Computed values

The initial uptake of bis(acetylacetonato)dicarbonylruthenium after the inhibitor (dimethylamino)trimethylsilane (100 Pa; a layer with a one-molecule gap in each cell wherever it stays, which leaves SiOCH with none) on clean Ru(0001) vs. methylated amorphous SiO2 as a proxy for SiOCH, with Si-CH3 and OH densities of 2.8 and 1.4 nm⁻² (p_precursor = 10 Pa) was studied in transition-state theory on rev-vdW-DF2//r2SCAN+rVV10 (no better than guessing on published processes) (remark: this method missed its lab check on sticking probabilities; first steps on ideal surfaces, not a film's selectivity; one patch of a glass that a learned potential made; the slab may have a lower form; this approach missed its lab check on selectivity; uptake on Ru(0001) may be too high), where its log10 uptake rate on Ru(0001) minus log10 uptake rate on SiOCH at 150 °C equals 12.4, its log10 uptake rate on Ru(0001) minus log10 uptake rate on SiOCH at 250 °C equals 11.4 and its log10 uptake rate on Ru(0001) minus log10 uptake rate on SiOCH at 350 °C equals 10.7.